Calculations on Mg3ZnGe8 in R-3m, no. 166 with GGA-PBEsol yield an E_f of 0.0 eV/atom. With GGA-PBEsol, we obtain for Ca2NiPtIn4 in Amm2, no. 38 a lowest zone-center optical phonon frequency (negative if imaginary) of 73.73 cm⁻¹. Calculations on Bi2OSe2 in C2/m, no. 12 (keeping the Bi2OS2 lattice) with rVV10 yield a calculated electronic band gap of 0.6 eV. With vdW-DF3-opt1, we obtain for Sr2SnSe3 in P-3m1, no. 164 a harmonic average of the effective mass of holes over crystal directions of 0.416 m_0. Calculations on K2CaMgF6 in Fm-3m, no. 225 with PET-MAD-S 1.6 (machine-learned potential) yield a lowest zone-center optical phonon frequency (negative if imaginary) of -66.75 cm⁻¹. Calculations on TaPt2SSe5 in P3m1 (+1.6% biaxial strain in the (0001) plane, other dimensions held) with DFT-LDA yield a DOS within ~0.2 eV of EF of 0.285 states/eV per atom. Calculations on Be3HgS4 in P-43m, no. 215 with r²SCAN yield a ρ_calc of 4.329 g/cc, an average distance from each atom to its closest neighbor of 2.201 Å, a lattice constant a of 5.149 Å, an average distance between Be and its 4 nearest neighbours of 2.164 Å and an average distance between Hg and its 4 nearest neighbours of 2.459 Å. Calculations on FeAsF6 in R-3, no. 148 with LDA+U (remark: not the ground state) yield a magnetization M of 0.6 μB per atom. Calculations on Be2CdZnTe4 in P3m1, no. 156 with r2SCAN+D3(BJ)-ATM (remark: without LO-TO splitting) yield a maximum zone-center phonon frequency (no LO-TO splitting) of 486 cm⁻¹. With PET-MAD-S 1.6 (machine-learned potential), we obtain for LiAuTe in F-43m, no. 216 (remark: without LO-TO splitting) a maximum zone-center phonon frequency (no LO-TO splitting) of 211 cm⁻¹. With evGW0@PBEsol, we obtain for chalcopyrite zinc silicon diarsenide (under 1.5 GPa pressure) a calculated minimum direct energy gap of 1.411 eV. As measured, ZnSiAs2 (chalcopyrite, I-42d) at ambient pressure has a smallest direct gap of 2.12 eV (300 K, A transition, pseudodirect material). With r2SCAN+rVV10, we obtain for PtNi in R-3m, no. 166 a V/N of 13 Å^3/atom. Calculations on Hf2Si (dihafnium silicide) in I4/mcm, no. 140 (+1.2% equibiaxial strain in (001)) with HSEsol yield a DOS within ~0.2 eV of EF of 0.328 states/eV per atom, an energy difference ΔE with respect to the unstrained lattice of 5.156 meV per atom and a mean in-plane stress (negative in compression) of 3.729 GPa. With DD-RSH-CAM, we obtain for w-BN in P63mc a calculated electronic band gap of 7.6 eV. When BN (hexagonal, P63/mmc) is measured, the band gap is 5.95 eV. With GGA-PBEsol, we obtain for Ga2AlBSb4 in P-42m, no. 111 a lowest zone-center optical phonon frequency (negative if imaginary) of 51.35 cm⁻¹. With DFT-LDA, we obtain for Ge2Sn4SiC in Amm2, no. 38 (+1.6% [100] uniaxial strain) a V/N of 24 Å^3/atom. With r2SCAN+D3(BJ), we obtain for CuSnS3 in R-3 (-2.25% uniaxial strain along [0001]) a V/N of 20 Å^3/atom. With PBEsol+D3, we obtain for Ba2Sr2InGa3Al4 in I4mm, no. 107 a V/N of 26 Å^3/atom. Calculations on B2 MnPd (-2.4% equibiaxial strain in (001)) with r²SCAN (remark: not the ground state; without LO-TO splitting) yield a maximum zone-center phonon frequency (no LO-TO splitting) of 210 cm⁻¹. Calculations on CuSi2P3 in Imm2, no. 44 (-1% equibiaxial strain in (100)) with r²SCAN yield a lattice constant a of 3.702 Å, a lattice parameter b of 10.91 Å, a lattice parameter c of 5.217 Å, a ρ_calc of 3.351 g/cc, an average distance from each atom to its closest neighbor of 2.221 Å and a minimum first-shell distance around Cu of 2.245 Å. Calculations on CsNa2I3 in P-3m1, no. 164 with HSE yield a lowest zone-center optical phonon frequency (negative if imaginary) of 34.50 cm⁻¹. Calculations on Ta4GaAlC2 in P-6m2, no. 187 with WC yield a DOS within ~0.2 eV of EF of 0.355 states/eV per atom. Calculations on CdTiTeO6 in P312, no. 149 with HSE yield a calculated electronic band gap of 3.9 eV. Calculations on CaInI3 in Cmcm with GGA-PBEsol yield a highest Γ-point phonon frequency of the simulation cell of 191.5 cm⁻¹.